## GeSe₂ in non-crystalline form, reaction Ge-Se + H2O → Ge-OH + H-Se of one molecule with one Ge-Se bond, at one 2.36 Å bond picked as typical, with the attacked Ge bonded to 4 Se, and the leaving Se to 2 Ge at an angle of 95° to the bond, before the molecule comes
r2SCAN+rVV10 results
remark: a learned potential made the glass
partial charge of the attacked germanium from Bader analysis: 0.97 e
partial charge (Bader) on the leaving Se: -0.48 e